Task: estimate the HSE06 hybrid DFT result for a silicon monovacancy (V_Si) in alpha-quartz silica (charge -3, spin 1/2, about C1 symmetry, nucleus: Si with 4 O at 1.57 to 1.66 Å, 3.75 Å from the atom with the most spin) (remark: HSE06, which gave the structure, may spread the hole too far).
Answer: Voronoi atomic spin population ρ 0.012 electrons, PAW-sphere s spin population of the atom 0.003 electrons, PAW-sphere p spin population of the atom 0.007 electrons and d-orbital spin population in the atom's PAW sphere 0.006 electrons

Task: estimate the rev-vdW-DF2 result for atomic H on CH3-precovered Mo(110) (7.1 CH3/nm²) (1.12 nm² cell) (remark: this method missed its lab check on clean surfaces).
Answer: ΔE_form, H2(g) reference -0.58 eV and E_ads − E_ads(clean surface), positive if weaker 0.12 eV

Q: What does transition-state theory on optB88-vdW//r2SCAN+rVV10 give for MoOF4 adsorbed on a full inhibitor layer of bis(dimethylamino)dimethylsilane (bound by SiMe2(NMe2)2 → SiC4H12N* + C2H6N*; 1.3 per nm²), less one molecule per cell, on bare W(110) (1.48 nm² cell, gas at 10 Pa) (remark: not checked against measurements; with estimated vibrations)?
A: The log10 of the equilibrium fractional coverage by the intact molecule at 400 °C, ignoring reactions is 0.0.

Q: What does HSE06 on r2SCAN geometries give for β-Ga2O3 (C2/m) with I on 2.78% of the O sites (1.6×10²¹ cm⁻³) (periodic array of neutral dopants, site beside 3 Ga (1 of them tetrahedral), at the undoped r2SCAN lattice, no spin-orbit coupling) (remark: not checked against measurements; forms that distort the whole host were lower)?
A: The valence band edge shift due to doping (lowest split component) is -0.146 eV, the VBM spectral weight (lowest split component) is 53 %, the ΔE on doping of the 2nd-lowest split VBM level is -0.050 eV, the spectral weight carried by the second-lowest component of the split valence band maximum is 18 %, the shift on doping of the third-lowest level into which the valence band edge splits is 1.068 eV and the spectral weight of the third-lowest level into which the valence band edge splits is 13 %.

Q: What does r2SCAN meta-GGA give for interstitial C in β-Si3N4 in P63/m (net spin 1 μB at charge +1 and 2 μB at charge 0, in a metastable form at charge 0) (remark: such energies were too low in their lab check)?
A: The vertical photoionization energy for electron emission from charge state 0 is 3.94 eV and the photon energy of vertical emission on hole capture at charge 0, if radiative is 1.05 eV.

Task: estimate the r2SCAN+rVV10 result for a 2-atom Ir cluster on Si(100)-(2×1), with one Cl on each dimer atom (lowest form found, including any reaction with the surface) (remark: this method missed its lab check; may include a change of the surface itself; an atom lies within the surface; it reacts with the surface, and a lower structure may well be missing).
Answer: formation energy per atom with respect to bulk metal 1.30 eV and per-atom atomisation energy of the adsorbed cluster into gas-phase atoms, leaving the clean slab 6.28 eV

Q: What does transition-state theory on HSE06-D3(BJ)//r2SCAN+rVV10 (no better than guessing on published processes) give for the initial uptake of bis(cyclopentadienyl)dihydridomolybdenum with no inhibitor on W native oxide (a-WO3 model, OH coverage 4.1 nm⁻²) versus a-SiO2 (OH coverage 4.1 nm⁻²) (precursor at 10 Pa) (remark: r2SCAN+rVV10 missed its lab check on sticking probabilities; first steps on ideal surfaces, not a film's selectivity; one patch of a glass that a learned potential made; the limits are for a further step that takes 1 s or no time; the slab has a lower form; this approach missed its lab check on selectivity; uptake on SiO2 may be too high)?
A: The lower-bound log₁₀ uptake-rate ratio, oxidised W/SiO2, at 150 °C is -7.0, the lower-bound log₁₀ uptake-rate ratio, oxidised W/SiO2, at 250 °C is -0.4, the upper limit of log10 of the uptake rate on oxidised W over that on SiO2 at 150 °C is 8.0 and the upper limit of log10 of the uptake rate on oxidised W over that on SiO2 at 250 °C is 1.7.

Task: estimate the r2SCAN+rVV10 result for polar orthorhombic (Pca21) HfO2 with Ce on 6.25% of the cation sites (clamped to the polar phase's (001) plane at 0% biaxial strain, in its own lowest orientation, one quasi-random Hf30Ce2O64 cell) (remark: not checked against measurements).
Answer: short lattice constant of the pseudocubic cell 5.046 Å, pseudocubic lattice parameter bpc, with apc ≤ bpc ≤ cpc 5.073 Å and longest pseudocubic lattice parameter 5.252 Å

Task: estimate the B3LYP-D4/C-PCM with no outer waters result for the [Sc(C3H2O4)(H2O)4]⁺ cation in water (octahedral, singlet, ligand bound by 2 carboxyl O; ligand, in any protonation state: malonate).
Answer: bond length r(O-H) at the H bearing the most positive charge 0.971 Å, zero-point energy 394.5 kJ/mol and number of atoms coordinated to Sc 6

Task: estimate the HSE06 hybrid DFT result for the lithium-vacancy pair (Li_Al–V_N) in AlN (aluminum nitride) (in its lowest form at each charge) (remark: not checked against measurements).
Answer: hydrostatic strain-induced shift in formation energy for charge state q = -1 at ΔV/V = -1.5%, with EF at the valence band maximum 4 meV, hydrostatic strain-induced shift in formation energy for charge state q = -1 at ΔV/V = +1.5%, with EF at the valence band maximum -20 meV, ΔE_form (-2% biaxial strain, (001) plane, q = -1, EF at VBM) 196 meV, ΔE_form (+2% biaxial strain, (001) plane, q = -1, EF at VBM) -326 meV, formation energy at -1% strain under [100] uniaxial stress relative to the unstrained crystal, charge state -1, energetically most favourable orientation, Fermi level at the valence band maximum 28 meV and formation energy at +1% strain under [100] uniaxial stress relative to the unstrained crystal, charge state -1, energetically most favourable orientation, Fermi level at the valence band maximum -63 meV

Q: What does optB88-vdW on rev-vdW-DF2 geometries give for an ordered monolayer of the thiol C12H10S (R-SH → RS* + ½ H2, R = biphenyl-4-yl) on Cu(111) (clean surface) (5.21 molecules per nm², 2 per cell) (remark: this kind of calculation missed its lab check; without the metal adatoms that real thiolates bind; such changes were mostly too negative; noisy by about 0.05 eV)?
A: The WF shift vs. uncoated substrate is -1.48 eV.

Q: What does HSE06 on r2SCAN geometries give for an H atom (neighbours Ga at 1.65 Å (which has 3 O), Zn at 1.83 Å (3 O); nearest O at 2.71 and 2.78 Å) at an O vacancy holding two H (charge 0; as two H on metals; the missing O was bonded to 1 In, 1 Ga and 2 Zn; nearest metals Ga at 1.9 Å, Zn at 2.1 Å, Zn at 3.1 Å, In at 3.3 Å and In at 3.4 Å) in InGaZnO4 quenched into the amorphous state at 270 K ps⁻¹ (remark: such values missed their lab check, which had only other elements; a learned potential made the glass; includes a lasting rearrangement of the glass)?
A: The electric quadrupole coupling constant C_Q of the ²H nucleus is 0.082 MHz and the quadrupole asymmetry parameter η is 0.09.

Task: estimate the LC-ωPBE-D3(BJ)/SMD//B3LYP-D4 result for the aqueous HO2⁻ etch step that breaks the W-O bond of the WO3 model cluster WO2(OH)-OWO2OH but not the etchant's O-O bond (3 further explicit waters, etchant at 1 mol/L, a path on which the metal first binds the new group) (remark: this method missed its lab check; in ωB97M-V/SMD it lies below a neighboring minimum, so is no barrier from that side; includes the metal's uptake of water; the metal may hold too few waters; forms with a further bridge, which can be much lower, were left out).
Answer: TS2 free energy referenced to the free reactants (H-transfer step, T = 25 °C) -83.9 kJ/mol and TS3 free energy vs. free reactants (W-O bond rupture, 25 °C) -61.4 kJ/mol

Task: estimate the PBE0-D4//rev-vdW-DF2 result for gaseous ZrF4 in the saturated vapor over solid ZrF4 (framework structure, space group P42/m, 8 formula units per primitive cell) (remark: the same calculation in rev-vdW-DF2 missed its lab check on differences between like compounds; melting and decomposition are ignored).
Answer: molar fraction at a saturation vapour pressure of 1 Torr 1

Task: estimate the rev-vdW-DF2 result for the transition state for diffusion of C into the Rh(110) surface (1.6 C atoms/nm², between its most stable site on the surface and that up to 2.15 Å deep).
Answer: maximal displacement magnitude among host atoms 0.79 Å and lattice distortion energy of the host 1.18 eV

Task: estimate the rev-vdW-DF2 result for CH3NHCH2CH2N(CH3)CH3(ads) → CH3N(CH3)CH2CH2NCH3(ads) + H(ads) on NiSi(111) with mixed Ni/Si termination (remark: not checked against measurements).
Answer: reaction energy with each species adsorbed separately -0.67 eV